DFT results

formula; space group; case; method; remark; result; lab value
Ru; P63/mmc; cleavage fracture on a (0001) plane decorated with As_Ru substitutional defects, As at the cleaved surface after relaxation, As areal density 3.95 nm⁻², i.e. 1 per 4 in-plane primitive cells, uncharged cell, interlayer spacing 2.13 Å at the cut; DFT-r2SCAN; r2SCAN probably overstates the clean faces' magnetism; work function (of the face with As) 4.54 eV; -
Ni (223); Fm-3m; vicinal to (111), no surface reconstruction; DFT-PBEsol; not checked against measurements; work function 5.01 eV; Ni (Fm-3m): work function = 5.22 eV
Ti2N (001); P42/mnm; anti-rutile-type structure, 18.1 Å slab, relaxed in the 1×1 cell, cut between atomic planes 1.51 Å apart, with Ti and N outermost on both sides; DFT-r2SCAN; r2SCAN probably overstates the clean faces' magnetism; work function 3.62 eV; -
Rh; Fm-3m; cleavage through a sheet of Mn on Rh sites in the (111) plane, 4.0 Mn per nm² or 1 per 4 primitive cells of the plane, neutral cell, cut between atomic planes 2.19 Å apart, with Mn on the relaxed surface after cleaving; DFT-r2SCAN; r2SCAN probably overstates the clean faces' magnetism; work function (of the face with Mn) 4.90 eV; -
coherently strained 2 ML Cu overlayer on Pt(111); -; -; DFT-PBEsol; the added element's arrangement is assumed; work function 4.51 eV; -
Co (354); Fm-3m; vicinal to (111), no surface reconstruction; RPBE on rescaled PBEsol geometries; not checked against measurements; work function 4.46 eV; Co (fcc, Fm-3m): work function = 5 eV
TiN; Fm-3m; (7 11 9)-oriented surface, Ti-terminated (111) terraces with unreconstructed steps, runner-up edge termination in PBEsol at μ halfway between the pure-element limits, least-coordinated atom Ti with 2 neighbours, stoichiometric; LDA on rescaled PBEsol geometries; not checked against measurements; work function 4.30 eV; -
CoSi2; Fm-3m; cleavage through a sheet of Ni on Co sites in the (111) plane, fluorite-type structure, 2.05 Ni per nm² or 1 per 4 primitive cells of the plane, neutral cell, cut between atomic planes 1.53 Å apart, with Si outermost on both sides, with Ni on the relaxed surface after cleaving; DFT-r2SCAN; -; work function (of the face with Ni) 5.18 eV; -